According to rev-vdW-DF2//r²SCAN+rVV10, the reaction O-SiH2I* + NH3 → O-SiH2(NH2)* + HI (co-reactant's ligand exchange; following O-H* + SiH2I2 → O-SiH2I* + HI; the grafted Si is bonded to one O of the surface) on low-cristobalite SiO<sub>2</sub>(101) with 4.9 single silanol groups per square nanometre (surface cell area 1.63 nm²) (remark: r2SCAN+rVV10 missed its lab check on barriers; a lower path may exist; the saddle covers only part of the step) has an activation energy with respect to the adsorbed reactant of 0.61 eV, an E<sub>TS</sub> relative to separated reactants of -0.08 eV, a backward barrier from an intermediate of 0.53 eV and an overall reaction barrier, maximum energy rise from any state to a subsequent state, including product desorption of 0.69 eV.